Computed values

| Formula | Symmetry | Theory | Result |
|---|---|---|---|
| Y₂Re₃Mn₃Al₂B₂ | Cm, #8 | r2SCAN | G 63 GPa; E 164 GPa |
| zinc-blende aluminum nitride | - | the RPA on two polymorphs | random phase approximation correction to the energy above the starting structure 0.0 meV atom⁻¹; RPA energy relative to the starting structure 0.0 meV atom⁻¹; reduction in the energy above the starting structure due to the RPA correction 0.0 meV atom⁻¹ |